First-principles data

| compound | space group | case | functional | remark | surface energy [J/m²] |
|---|---|---|---|---|---|
| melilite-type Sr2MgGe2O7 | - | (102) facet | r2SCAN | - | 1.1 |
| monoclinic copper(II) metaphosphate (CuP2O6) | No. 15 | (110) facet | r2SCAN | - | 0.5 |
| trigonal Sc2Pd3Ga | No. 164 | (11-20) facet | r2SCAN | - | 1.2 |
| hexagonal Mg7Sn | No. 187 | (20-21) facet | r2SCAN | - | 0.7 |
| RbO3 | P21/c | (100) surface | r2SCAN | may be polar | 0.2 |
| tetragonal YCuAs2 | No. 129 | (103) facet | r2SCAN | - | 1.0 |
| MnFe14Al | Cmmm | (011) surface | r2SCAN | - | 2.2 |
| cubic Ca5Pd6Ge6 | No. 229 | (110) facet | r2SCAN | - | 1.2 |
| tetragonal zinc orthotitanate | - | (100) facet | r2SCAN+rVV10 | - | 1.5 |
| Ba2W2N5 | C2/m | (001) surface | r2SCAN | - | 0.6 |
| W3Ni2N | P4132 | (210) surface, no spin | r2SCAN | - | 3.1 |
| Mn3Fe13 | Amm2 | (110) surface | r2SCAN | - | 2.1 |
| monoclinic Sc3MoN4 | No. 13 | (10-1) facet | r2SCAN | - | 1.4 |
| rhombohedral CaMg3Bi3 | No. 161 | (10-11) facet | r2SCAN | - | 0.3 |
| Zr3Si | P42/n | (510) surface | r2SCAN | - | 1.9 |
| Bi2WO6 | Aea2 | (110) surface | r2SCAN | - | 0.6 |
| orthorhombic MnCoB | No. 69 | (131) facet | r2SCAN | - | 2.4 |
| tetragonal Li2LaNb2O7 | No. 139 | (101) facet | r2SCAN | - | 1.0 |
| Fe2MoAl | Fm-3m | (331) surface | r2SCAN | - | 2.5 |
| monoclinic Ga2Ti7O6 | No. 12 | (111) facet | r2SCAN | - | 1.4 |
| cubic VIrBe4 | No. 216 | (100) facet | PBEsol | - | 3.1 |
| orthorhombic Ca3SiO | No. 62 | (001) facet | r2SCAN | - | 0.8 |
| ScSiH | Cmcm | (150) surface | r2SCAN | - | 1.1 |
| Mg2SiO4 | P-3m1 | (20-21) surface | r2SCAN | - | 1.6 |
| triclinic In3AsS6 | No. 2 | (010) facet | r2SCAN+rVV10 | - | 0.3 |
| Rb2Te5 | C2/m | (401) surface | r2SCAN | perhaps lowered by a distortion | 0.2 |
| Hf2TiO6 | C2/c | (201) surface | r2SCAN | - | 1.3 |
| Mg3MoO6 | R-3 | (11-20) surface | r2SCAN | - | 1.0 |
| hexagonal Ti4AlBN2 | No. 194 | (0001) facet | r2SCAN | - | 2.3 |
| monoclinic Ni3(PO4)(P2O7) | No. 14 | (100) facet | r2SCAN | - | 0.5 |
| RbK2TbV2O8 | P-3m1 | (0001) surface | r2SCAN | may be polar | 0.8 |
| BiFeO | P2/c | (20-1) surface | r2SCAN+rVV10 | perhaps lowered by a distortion | 0.5 |